| formula | space group | case | theory | N(E) within ~0.4 eV of EF [states/eV per atom] |
|---|---|---|---|---|
| Sr2Zn3InAl4 | C222 | substitutional gallium on the zinc site (4-fold site), 1 out of 9 | r2SCAN+rVV10 | 0.303 |
| CaCu6O8 | Fm-3m | - | HSE06 | 0.348 |